PBEsol gives Nb3CrAl2B2 (P3m1) a K_0 of 166 GPa.

SevenNet-0 (machine-learned potential) predicts that MgCd₅Se₃Te₃ (#6) has a K_0 of 37 GPa.

PBEsol gives SrPt₂GaAl (#119) a K_0 of 103 GPa.

HSE06 gives InPS₂Se₂ (#1) a K_0 of 18 GPa.

MACE-MPA-0 (machine-learned potential) gives NbMoN2 (Pmma) a K_0 of 377 GPa.

PET-MAD-S 1.6 (machine-learned potential) gives K2CdPb (Cmcm) a K_0 of 11 GPa.

r2SCAN predicts that BiOF (R-3m) has a K_0 of 79 GPa.

PET-OMAD-S (machine-learned potential) predicts that BeCu₂TiSe₄ (#121) has a K_0 of 74 GPa.